DFT results

| crystal | symmetry | system | functional | remark | result |
|---|---|---|---|---|---|
| InGa3As2Sb2 | C2 | Al substituting for Ga (site 2 of 2), 1 in 12 | r2SCAN+SOC | doubtful: it includes the strain energy of another functional's geometry | substitution energy -0.2 eV |
| BaOsF6 | R-3m | (11-20) surface, 11.3 Å film | r2SCAN+rVV10 | doubtful: it includes the strain energy of another functional's geometry | surface energy 0.4 J/m² |
| La2FeAlC | P4/mmm | - | r2SCAN meta-GGA | - | bulk modulus 57 GPa |
| In2Ga2SeTe3 | P3m1 | Pb substitutional on In (Pb_In) (site 1 of 2), 1 in 8 | r2SCAN+D3(BJ) | - | substitution energy 1.1 eV |